Simulation summary

TaZnAl2 (P4/mmm), neutral Ta-on-Al antisite, 32-atom cell; HSE06 hybrid DFT; DOS within ~0.4 eV of E_F 0.307 states/eV per atom
Fe₆Co (I4/mmm, #139), (110) surface plane, 5.9 Å thin film; r2SCAN meta-GGA; surface energy per unit area 2.61 J/m²
Ti₂AgCuAl₂ (Amm2, #38), neutral V_Ag (12-fold site), 36-atom cell, μ_i = μ_i(pure element); PET-OMat-S (machine-learned potential); formation enthalpy 0.94 eV
Mn2AgAl3 (P4/mmm), neutral Ag-on-Al antisite (next to 4 Ag, 4 Al and 4 Mn), 24-atom cell, from the pure elements; SevenNet-l3i5 (machine-learned potential); formation enthalpy 0.87 eV
SrMgAl₄ (P6/mmm, #191); HSEsol; calculated band gap E_g 0.00 eV
SrPbSe2 (P4/mmm), (110) surface, 12.3 Å film; r2SCAN meta-GGA; electron affinity 2.72 eV
HfZrNb₂N₄ (C2/m, #12); DFT-LDA; DOS within ~0.4 eV of E_F 0.281 states/eV per atom
YZnRhGe₂ (I4̄m2, #119), (100) surface plane, 8.0 Å thin film; DFT (PBEsol); DOS within ~0.2 eV of E_F 0.524 states/eV per atom
Sc₆MnGa₅ (Immm, #71), (001) surface plane, 13.9 Å thin film; DFT (PBEsol); DOS within ~0.2 eV of E_F 0.445 states/eV per atom
B20 PtAl (P213); HSE06 hybrid DFT; formation energy from the elements -1.24 eV/atom [lab value: formation enthalpy -47.95 kcal/mol (298 K)]
Mg₃Zn₃S₅Se (Cm, #8); DFT-LDA; electron band mass 0.19 m₀
Au2Al (Pnma), (001) surface, 4.4 Å film; PET-OMat-S (machine-learned potential); surface energy per unit area 0.93 J/m²
HgSnAs₂ (I4̄2d, #122), In_Sn, sublattice concentration 1/8; HSE06 hybrid DFT (remark: doubtful: it includes the strain energy of another functional's geometry); substitution energy E_sub 0.22 eV
Hf6N5 (C2/m), (110) surface, 13.7 Å film; HSE06 hybrid DFT; calculated band gap E_g 0.00 eV
AgCu₃, film with its surfaces parallel to the (110) planes, ~8 Å slab cut parallel to {100} of the cubic parent structure, with Pt occupying the outermost Ag sites; SOGGA (remark: doubtful); DOS within ~0.2 eV of E_F 0.294 states/eV per atom
Mn3Fe, (0001) film, about 12 Å thick ({0001} on the underlying hexagonal axes), with Sn for the outermost Fe; r2SCAN meta-GGA; calculated band gap E_g 0.00 eV